{"compound": "rutile MgF₂", "system": "Cr interstitial defect", "method": "DD-RSH-CAM", "remark": "this charge state isn't settled", "r_min(Cr–F), charge state q = +6 [Å]": 1.78, "r_min(Cr–F), charge state q = +3 [Å]": 1.84, "r_min(Cr–F), charge state q = +2 [Å]": 1.89, "r_min(Cr–F), charge state q = +1 [Å]": 2.01, "r_min(Cr–F), charge state q = 0 [Å]": 1.87, "r_min(Cr–F), charge state q = -1 [Å]": 2.11}